Ba4Zn3Si20 (Pm-3n, No. 223) / DFT-r2SCAN / mean formation energy of a set of vacancies 1.40 eV
ZrGe2 (Cmcm, No. 63) / DFT-r2SCAN / mean formation energy of a set of vacancies 0.99 eV